First-principles data

## Cu3As2O8 (P-1), -2.25% uniaxial strain along [100], other dimensions held
HSE results
remark: not the ground state
net magnetization: 0.23 Bohr magnetons per atom

## lanthanum nickel platinum oxide La2NiPtO6 (C2/m), uud state
GGA-PBEsol results
net magnetization: 0.07 Bohr magnetons per atom

## lead rhenium fluoride PbReF6 (R-3)
PBEsol+SOC results
net magnetization: 0.36 Bohr magnetons per atom

## zirconium tantalum vanadium oxide ZrTaV2O6 (R3)
BEEF-vdW results
net magnetization: 0.50 Bohr magnetons per atom

## gadolinium copper fluoride GdCuF6 (R-3m), fixed LaCuF6 cell
HSE results
net magnetization: 1.12 Bohr magnetons per atom

## tetragonal molybdenum(IV) oxide
GGA-PBEsol results
net magnetization: 0.61 Bohr magnetons per atom

## NiVO4 (P2/c), -2.25% uniaxial strain along [010]
HSE results
net magnetization: 0.17 Bohr magnetons per atom

## titanium manganese oxide TiMnO3 (R3c)
r²SCAN results
remark: not the ground state
net magnetization: 1.00 Bohr magnetons per atom

## CdMnSSe (Pmm2), spins ferromagnetic
revPBE0 results
net magnetization: 1.25 Bohr magnetons per atom

## V2Al5Fe (P-4m2)
PBEsol+SOC results
remark: not the ground state
net magnetization: 0.35 Bohr magnetons per atom

## ReWS3Se (P3m1)
r²SCAN+D3(BJ) results
net magnetization: 0.15 Bohr magnetons per atom

## cobalt palladium silicide Co2Pd2Si (Cmmm)
MVS results
net magnetization: 0.71 Bohr magnetons per atom